Computed values

compound	symmetry	case	theory	remark	result
PdTe2	P-3m1	at 1.5 GPa	PBEsol+SOC	-	density of states N(E) averaged over approximately EF ± 0.2 eV 0.503 states/eV per atom; average band velocity magnitude at EF 6.158 10⁵ m/s
1T-NbSe2	P-3m1	-3% biaxial strain in the (0001) plane, other dimensions held	PBE+D3(BJ)	-	density of states N(E) averaged over approximately EF ± 0.2 eV 0.510 states/eV per atom; average band velocity magnitude at EF 5.682 10⁵ m/s; total energy per atom referenced to zero strain 22.82 meV/atom; mean biaxial stress (tension positive) -6.403 GPa
δ-NbN	-	at 2.5 GPa	optB88-vdW	doubtful	density of states N(E) averaged over approximately EF ± 0.2 eV 0.466 states/eV per atom
TiVI6	P-31m	-	DFT-LDA	-	density of states N(E) averaged over approximately EF ± 0.2 eV 0.747 states/eV per atom; spin polarisation of the electronic states near the Fermi level 65.87 %; largest on-site spin moment 1.977 Bohr magnetons
Ir₂Pd	#139	uniaxial ε_[001] = -4.5%, ε⊥ = 0	RPBE	-	density of states N(E) averaged over approximately EF ± 0.2 eV 1.184 states/eV per atom
rock-salt ScN	Fm-3m	-	vdW-DF-cx	-	density of states N(E) averaged over approximately EF ± 0.2 eV 0.025 states/eV per atom
Li₃Sn₂Bi₂	#12	-	GGA-PBEsol	-	density of states N(E) averaged over approximately EF ± 0.2 eV 0.392 states/eV per atom
NbNiGe2Si2	F222	-	DFT-LDA	-	density of states N(E) averaged over approximately EF ± 0.2 eV 0.666 states/eV per atom
Sn	#194	-	GGA-PBEsol	-	density of states N(E) averaged over approximately EF ± 0.2 eV 0.047 states/eV per atom; energy relative to the diamond cubic phase 6.11 meV/atom
Ir₂PdNiSi₄	#6	-	rev-vdW-DF2	-	density of states N(E) averaged over approximately EF ± 0.2 eV 0.268 states/eV per atom
PtCd₃Se₃Te	#123	-	r²SCAN	doubtful	density of states N(E) averaged over approximately EF ± 0.2 eV 0.232 states/eV per atom
ScAg	Pm-3m	on the lattice of LaAg	PBEsol+U	-	density of states N(E) averaged over approximately EF ± 0.2 eV 1.129 states/eV per atom
Ru₄Cu₃Al₃	#12	ε_biax = -1.5% in the (001) plane	r²SCAN	-	density of states N(E) averaged over approximately EF ± 0.2 eV 0.687 states/eV per atom; total energy per atom referenced to zero strain 3.440 meV/atom; mean biaxial stress (tension positive) -2.842 GPa
CaIn₂	#194	ε_biax = +2.4% in the (0001) plane	GGA-PBEsol	-	density of states N(E) averaged over approximately EF ± 0.2 eV 0.196 states/eV per atom; total energy per atom referenced to zero strain 9.479 meV/atom; mean biaxial stress (tension positive) 2.635 GPa
HgZnGaSb₂	#10	at 8 GPa	GGA-PBE	-	density of states N(E) averaged over approximately EF ± 0.2 eV 0.395 states/eV per atom
La₂MnFeO₆	#148	[0001] axis strained uniaxially by -1%	DFT-LDA	not the ground state	density of states N(E) averaged over approximately EF ± 0.2 eV 0.320 states/eV per atom; spin polarisation of the electronic states near the Fermi level -100 %; largest on-site spin moment 3.765 Bohr magnetons
CoNi₂Sn₆	#139	ε_biax = -0.8% in the (001) plane	DFT-LDA	-	density of states N(E) averaged over approximately EF ± 0.2 eV 0.389 states/eV per atom; total energy per atom referenced to zero strain 1.454 meV/atom; mean biaxial stress (tension positive) -1.627 GPa
V₂W₃C₂N₃	#6	ε_biax = +1.5% in the (001) plane	DFT-LDA	-	density of states N(E) averaged over approximately EF ± 0.2 eV 0.212 states/eV per atom; mean biaxial stress (tension positive) 13.43 GPa
Hf₂Ta₃C₅	#166	uniaxial ε_[11̄00] = +1%, ε⊥ = 0	RPBE	-	density of states N(E) averaged over approximately EF ± 0.2 eV 0.258 states/eV per atom; total energy per atom referenced to zero strain 1.966 meV/atom; uniaxial tensile stress (negative in compression) 5.200 GPa
TaSi₃C₂Ge₂	#35	at 5 GPa	GFN1-xTB (tight binding)	-	density of states N(E) averaged over approximately EF ± 0.2 eV 0.551 states/eV per atom
CuIn4	I4/mmm	-	WC	-	density of states N(E) averaged over approximately EF ± 0.2 eV 0.453 states/eV per atom
Mo₃IrCuAl₃	#156	-	DFT-LDA	-	density of states N(E) averaged over approximately EF ± 0.2 eV 0.547 states/eV per atom
W₂O₃S₃	#65	-	r²SCAN	doubtful: the average over energy may be far from the value at the Fermi level itself, and can even change the other way	density of states N(E) averaged over approximately EF ± 0.2 eV 0.287 states/eV per atom
SiGe2C	P-4m2	-	SCAN	-	density of states N(E) averaged over approximately EF ± 0.2 eV 0.050 states/eV per atom
TiVCu₃In₃	#99	-	GGA-PBE	-	density of states N(E) averaged over approximately EF ± 0.2 eV 0.730 states/eV per atom
ordered Zr₀.₅Ti₀.₅Si	#31	[100] axis strained uniaxially by +3%	r²SCAN	-	density of states N(E) averaged over approximately EF ± 0.2 eV 0.267 states/eV per atom
B2 CoAl	Pm-3m	+0.5% biaxial strain in the (110) plane	GGA-PBE	-	density of states N(E) averaged over approximately EF ± 0.2 eV 0.450 states/eV per atom; average band velocity magnitude at EF 3.035 10⁵ m/s; total energy per atom referenced to zero strain 0.715 meV/atom; mean biaxial stress (tension positive) 1.903 GPa
HfZrCN	#156	-	PW91	-	density of states N(E) averaged over approximately EF ± 0.2 eV 0.320 states/eV per atom; average band velocity magnitude at EF 5.061 10⁵ m/s
RhCoAl₂	#123	uniaxial ε_[100] = +1.5%, ε⊥ = 0	DFT-LDA	-	density of states N(E) averaged over approximately EF ± 0.2 eV 0.406 states/eV per atom; average band velocity magnitude at EF 3.615 10⁵ m/s
NiPtTe₂	#164	fixed PdPtTe₂ cell	RPBE	-	density of states N(E) averaged over approximately EF ± 0.2 eV 0.683 states/eV per atom; average band velocity magnitude at EF 4.682 10⁵ m/s
PbZnSTe	#123	at 1.5 GPa	WC	-	density of states N(E) averaged over approximately EF ± 0.2 eV 0.355 states/eV per atom; average band velocity magnitude at EF 5.532 10⁵ m/s
SrCaRu₂O₆	#121	[110] axis strained uniaxially by +3%	r2SCAN+D3(BJ)	-	density of states N(E) averaged over approximately EF ± 0.2 eV 0.363 states/eV per atom; spin polarisation of the electronic states near the Fermi level -85.73 %; largest on-site spin moment 1.058 Bohr magnetons